{"formula": "NbMo", "sg": "No. 65", "case": "(0 1 0) slab, film 13.6 angstroms in thickness", "xc": "DFT-PBEsol", "electron work function [eV]": 4.61}
{"formula": "HfTi4N5", "sg": "Immm", "case": "(001) surface, 7.6 Å film", "xc": "DFT-PBE", "electron work function [eV]": 3.06}